Calculations on MgYPd4SnPb [C2/m] with SevenNet-0 (machine-learned potential) yield a ΔE_f of -0.7 eV/atom. Calculations on TaVB2 [Pm] with RPA@r²SCAN yield a TaB–VB mixing energy (Cmcm endmembers as reference) of 27.24 meV per atom. Calculations on aluminum substituting for silicon (Al_Si) in CuGaSiO4 [I212121] (1/4 substitution) with HSE06 yield a theoretical largest eigenvalue gap in the neighborhood of the Fermi level of 1.324 eV, a net spin magnetization integrated over the cell of 1 μ_B and a maximum site-projected spin moment of 0.319 μ_B. Calculations on Rh2Ag2Cu10TaAl [Fmm2] with PET-OMAD-S (machine-learned potential) yield a cell volume per atom of 13 Å^3/atom.